Simulation summary

r2SCAN predicts that a neutral vacancy on the silver sublattice in Ag<sub>2</sub>CdGeS<sub>4</sub> in Pmn2<sub>1</sub>, #31 has a total magnetic moment change ΔM upon vacancy formation of 0.00 μB.
r2SCAN predicts that a neutral vacancy on the zinc sublattice in ZnGa<sub>2</sub>S<sub>4</sub> in P-42m, #111 has a total magnetic moment change ΔM upon vacancy formation of 0.00 μB.